Simulation summary

Q: What does r²SCAN give for the 12 O atoms (those within 4 Å of the defect) at an O vacancy holding one H (charge +1; as H on metal; the missing O was bonded to 1 Ga and 2 Zn; nearest metals Ga at 1.7 Å, Zn at 2.2 Å, Zn at 2.3 Å, Ga at 3.2 Å and Ga at 3.4 Å) in amorphous InGaZnO4 (remark: not checked against measurements; a learned potential made the glass; without the cell's charged background, about 0.2 eV higher per unit of positive charge)?
A: The average initial-state O 1s BE shift vs. the same atoms in the defect-free cell is 0.17 eV.